{"formula": "adsorbed layer of NH on Al-terminated Ni2Al3(10-11)", "case": "slab area 1.21 × 10⁻¹⁴ cm² per cell", "xc": "rev-vdW-DF2", "WF at 0.8 per nm² [eV]": 3.68, "average Bader charge per adsorbate at a coverage of 0.8 nm⁻² [e]": -1.68, "WF at 2.5 per nm² [eV]": 3.33, "average Bader charge per adsorbate at a coverage of 2.5 nm⁻² [e]": -1.70, "WF at 4.1 per nm² [eV]": 2.91, "average Bader charge per adsorbate at a coverage of 4.1 nm⁻² [e]": -1.72}
{"formula": "a rearranged form of bare C54-TiSi2(001), after adsorbing 15.3 F per nm²", "case": "1.57 nm² cell", "xc": "rev-vdW-DF2//r2SCAN+rVV10", "remark": "a rebuilt layer, which a real surface needn't reach", "work function (WF) [eV]": 5.60, "work function change relative to the unmodified surface [eV]": 1.02}
{"formula": "Br adsorbed on clean ZrN(100), coverage 4.8 nm⁻²", "case": "periodic surface cell, 0.84 nm² in area", "xc": "rev-vdW-DF2//r2SCAN+rVV10", "work function (WF) [eV]": 5.61, "work function change relative to the unmodified surface [eV]": 2.89}
{"formula": "adlayer of CO on Al/Cu-terminated η2-CuAl(001) (axes b < c < a)", "case": "slab area 1.23 × 10⁻¹⁴ cm² per cell", "xc": "rev-vdW-DF2", "remark": "the surface itself rearranges; a forced packing, past saturation", "WF at 13.0 per nm² [eV]": 5.71, "average Bader charge per adsorbate at a coverage of 13.0 nm⁻² [e]": -0.46}
{"formula": "bare W(100) following fluorine adsorption, 20.0 × 10¹⁴ cm⁻² F added", "case": "periodic surface cell, 0.80 nm² in area", "xc": "RPBE//r2SCAN+rVV10", "remark": "a rebuilt layer, which a real surface needn't reach; r2SCAN+rVV10 missed its lab check on level shifts; r2SCAN+rVV10's magnetism here may be an artefact", "work function (WF) [eV]": 5.67, "work function change relative to the unmodified surface [eV]": 1.49}
{"formula": "bare Rh(100) following chlorine adsorption, 0.9 × 10¹⁴ cm⁻² Cl added", "case": "periodic surface cell, 1.15 nm² in area", "xc": "r2SCAN+rVV10", "remark": "its electronic state is in doubt; this method missed its lab check on level shifts", "work function (WF) [eV]": 5.16, "work function change relative to the unmodified surface [eV]": -0.04}
{"formula": "moly disilicide", "sg": "I4/mmm", "case": "free-standing 1.19 nm thick (101) film, slab of 12 atomic layers cleaved to leave Si 0.99 Å above the underlying Mo plane on each face, upper face carrying an ordered array of 7.4 N adatoms per nm²", "xc": "r2SCAN", "remark": "this method missed its lab check on elements' work functions; partly reconstructed from the ideal cut", "work function Φ averaged over both faces [eV]": 4.97}
{"formula": "Cu2Al3", "sg": "P-3m1", "case": "free-standing 0.41 nm thick (11-20) film, number of atomic layers N = 2", "xc": "r2SCAN", "remark": "this method missed its lab check on elements' work functions", "WF [eV]": 4.54}
{"formula": "an adlayer of CH3C on Al/Cu-terminated θ-CuAl2(101)", "case": "1.41 nm² cell", "xc": "rev-vdW-DF2", "WF at 0.7 per nm² [eV]": 4.48, "average Bader charge per adsorbate at a coverage of 0.7 nm⁻² [e]": -1.92}
{"formula": "nickel monosilicide", "sg": "Pnma", "case": "free-standing 1.11 nm thick (001) film, slab of 16 atomic layers cleaved to leave Si 0.59 Å above the underlying Ni plane on each face, upper face carrying an ordered array of 5.9 F adatoms per nm²", "xc": "r2SCAN", "remark": "this method missed its lab check on elements' work functions", "work function Φ averaged over both faces [eV]": 5.11}
{"formula": "tantalum heminitride", "sg": "P-3m1", "case": "free-standing 0.47 nm diameter [2-1-10] nanowire, 4 atoms per unit cell, composition Ta2N2", "xc": "RPBE on rescaled r2SCAN geometries", "remark": "this method missed its lab check on elements' work functions; counted from a Fermi level inside its gap", "WF [eV]": 4.11}